## wolframite-type ScNbO<sub>4</sub>
RPBE results
heat of formation: -2.99 eV atom⁻¹

## ordered In<sub>0.5</sub>Ga<sub>0.5</sub>Se (P6<sub>3</sub>mc), 2D sheet, 2-layer stack
PBE+D3(BJ) results
remark: doubtful
conduction band minimum below the vacuum level: 4.72 eV